Crystal	Space group	Case	Functional	Remark	Result	lab value
Ni3ZnO4	R-3m	-1% biaxial strain in the (0001) plane	mBJ	-	largest spin moment on one atom 1.722 μB	-
Fe12Mn11C6	Fm-3m	-	DFT-PBE	-	largest spin moment on one atom 1.800 μB	-
rutile nickel fluoride	P42/mnm	-	DFT-PBE	-	largest spin moment on one atom 1.630 μB	ordered moment = 2 μB (tetragonal, for Ni, 23 K)
CoCl2 (cobalt chloride)	-	freestanding sheet, +3.6% biaxial strain in its plane	DFT-PBE	-	largest spin moment on one atom 2.528 μB; energy relative to the unstrained cell 14.00 meV/atom; mean in-plane stress, positive in tension 1.609 N/m	-
Cr2SiO4 (chromium(II) orthosilicate)	Fddd	-3% uniaxial strain along [001]	DFT-PBE	-	largest spin moment on one atom 2.563 μB; energy relative to the unstrained cell 6.723 meV/atom; uniaxial stress, positive in tension -5.855 GPa	-
W2NiMnO8	C2/m	-	PBE+U	-	largest spin moment on one atom 4.610 μB	-
O3-type NaCrS2	R-3m	-	vdW-DF-cx	-	largest spin moment on one atom 3.049 μB	ordered moment = 2.48 μB (for Cr, powder neutron diffraction)
VZnRbF6	Imma	-	DFT-r2SCAN	-	largest spin moment on one atom 1.860 μB	-
CoZnBa2P3	C2/m	-	DFT-PBE	-	largest spin moment on one atom 0.000 μB	-
Na2Mn3PdO6	P-1	-	PBE+U	-	largest spin moment on one atom 3.670 μB	-
VLiF3	R-3	-3% biaxial strain in the (0001) plane	WC	-	largest spin moment on one atom 2.077 μB	-
PtRuCd6C2	P4/mmm	-	DFT-PBEsol	doubtful	largest spin moment on one atom 0.842 μB	-
VRbCs2O3	P21/c	-	PBE+U	-	largest spin moment on one atom 1.790 μB	-
TaHf2TiO8	P2	-	DFT-PBEsol	-	largest spin moment on one atom 0.606 μB	-
Cr2RuO6	P42/mnm	-	PBE+U	-	largest spin moment on one atom 2.790 μB	-
Sn11AlCo12Zr2	P-6m2	-	DFT-PBE	-	largest spin moment on one atom 0.000 μB	-